Calculated properties

Compound & Space group & Case & Theory & Remark & Result & measured \\
\hline
SnB4O7 & Pmn21 & interstitial O, in the growth that favours it most & r²SCAN with HSE06 band edges & further charges may be stable & energy of defect formation with the Fermi level at the gap centre 4.14 eV & - \\
CNbS$_2$Ta & P3m1 & - & r²SCAN+rVV10 & - & energy per unit area required to peel a layer from the bulk 25.6 meV/Å^2; E$_{exfol}$/atom 48 meV/atom; monolayer density of states at the Fermi level 0.28 per eV per atom; vacuum potential jump across the isolated layer 0.21 eV; overall nucleus-to-nucleus thickness of the 2D sheet 5.60 angstrom & - \\
AlAuTe$_2$(010) surface & Ibam & top layer Te, then AuAl, from the bulk band edges & r²SCAN+rVV10 & - & valence band maximum below the vacuum level 5.1 eV & - \\
Ag$_2$GeHgTe$_4$(110) surface & I$\bar{4}$ & top layer AgGeTe$_2$, then Te, from the bulk band edges & HSE06 & - & valence band maximum below the vacuum level 5.0 eV & - \\
monoclinic double perovskite strontium yttrium niobate(010) surface & - & top layer O, then O and SrO & r²SCAN & - & outward displacement of the outermost O atoms relative to the slab centre -0.37 angstrom & - \\
Ba$_2$N$_3$V & Cmce & native N interstitial ($\mathrm{N_{i}}$) & DD-RSH-CAM & - & double donor level (+2/+1) above E$_v$ 0.45 eV; double donor level (+2/+1) below E$_c$ 2.39 eV; donor level (+1/0) above E$_v$ 0.91 eV; donor ionization energy (+1/0) 1.93 eV; acceptor ionization energy (0/-1) 2.10 eV; acceptor level (0/-1) below E$_c$ 0.75 eV & - \\
Ba$_3$O$_7$V$_2$ & I4/mmm & - & r²SCAN+U & - & distance to the convex hull 52 meV/atom; mass density 6.17 g/cm3 & - \\
monoclinic ZrO2 & P21/c & Mg on Zr's site next to a vacancy of O & HSE06 & the host may rearrange around Mg_Zr–v_O(+2) & transition level (+2/0) above E$_v$ 1.06 eV; transition level (+2/0) below E$_c$ 4.15 eV & - \\
rock-salt lead sulfide(210) surface & - & top layer PbS, then PbS, from the bulk band edges & HSE06 & - & electron affinity χ 3.7 eV & PbS (Fm-3m): electron affinity = 4.6 eV (300 K) \\
CdO$_4$Zn$_3$(110) surface & Pmn2$_1$ & top layer CdO, then ZnO, from the bulk band edges & HSE06 & - & electron affinity χ 4.5 eV & - \\
Na$_2$OSb$_2$Ti$_2$(103) surface & I4/mmm & top layer a half-occupied layer of Ti, then Na & r²SCAN & - & outward displacement of the outermost Ti atoms relative to the slab centre -0.47 angstrom & - \\
beta-gallium oxide & C2/m & C–Li defect pair ($\mathrm{C_{O}}$–$\mathrm{Li_{i}}$) & r²SCAN & the host may rearrange around C_O–Li_i(+3) & transition level (+3/+1) above E$_v$ 1.03 eV & - \\
Ir2MnGa & Fm-3m & (100) surface, ending in 2 Ir over MnGa and, on the other side, ending in MnGa over 2 Ir & r²SCAN & - & mean specific surface energy 2.59 J/m²; mean surface stress (f$_{xx}$ + f$_{yy}$)/2 (tension positive) 2.2 N/m & - \\
GaPSiSr$_2$ & P2$_1$/m & Ga-on-Sr antisite ($\mathrm{Ga_{Sr}}$), 2e (0.18, 0.25, 0.4), under optimal growth conditions for forming this defect & r²SCAN+rVV10 with HSE06 band edges & - & defect formation energy of the +1 charge state for E$_F$ at the valence band edge 1.94 eV; defect formation energy of the 0 charge state for E$_F$ at the valence band edge 2.36 eV; defect formation energy of the -1 charge state for E$_F$ at the valence band edge 2.81 eV & - \\
SiTa(101) surface & Immm & top layer Ta, then 2 Si & r²SCAN & - & mean of the two principal surface stresses (tension positive) -1.8 N/m & - \\
As$_2$LaRu$_2$ & I4/mmm & vanadium dissolved at low concentration & r²SCAN & it replaces Ru & dissolution enthalpy under solute-saturated conditions 1.04 eV; ΔV 0.8 Å³ per solute atom; solute magnetic moment 1.6 μB & - \\